[r²SCAN+D3(BJ)-ATM] rhombohedral Y8Si3Te3Se in R-3m, rhombohedral, neutral Se(Si) center, 30-site supercell, all Δμ = 0 relative to the elemental phases: defect formation energy = -2.3 eV
[GGA-PBEsol] monoclinic ordered Cd0.5Hg0.5S0.75Te0.25 in Pm, monoclinic, neutral Cd(Hg) center (next to 3 S and 1 Te), 32-site supercell, all Δμ = 0 relative to the elemental phases: defect formation energy = -0.8 eV
[BLYP] monoclinic Na2AcSbTe4 in P2/m, monoclinic, neutral Te(i) center, 32-site supercell, all Δμ = 0 relative to the elemental phases (remark: doubtful: it includes the strain energy of another functional's geometry): defect formation energy = 1.2 eV
[GGA-PBEsol] monoclinic Cd2ZnSSe2 in Pm, monoclinic, neutral Zn(i) center, 48-site supercell, all Δμ = 0 relative to the elemental phases: defect formation energy = 1.9 eV
[r²SCAN+SOC] Y5Ru2Au in Fmmm, neutral Ar interstitial, 32-atom cell, from the pure elements (remark: doubtful: it includes the strain energy of another functional's geometry): defect formation energy = 3.6 eV
[r2SCAN meta-GGA] trigonal La2RhPtP2 in P3m1, trigonal, neutral Vac(La) center, 54-site supercell, all Δμ = 0 relative to the elemental phases: defect formation energy = 5.0 eV
[HSE06 hybrid DFT] HfZrCTe in P63mc, neutral H interstitial, 32-atom cell, from the pure elements (remark: doubtful: it includes the strain energy of another functional's geometry): defect formation energy = 1.0 eV
[HSE06 hybrid DFT] orthorhombic ordered Mg0.125Cd0.375Hg0.5Te in Pmm2, orthorhombic, neutral F(i) center, 32-site supercell, all Δμ = 0 relative to the elemental phases (remark: doubtful: it includes the strain energy of another functional's geometry): defect formation energy = -1.3 eV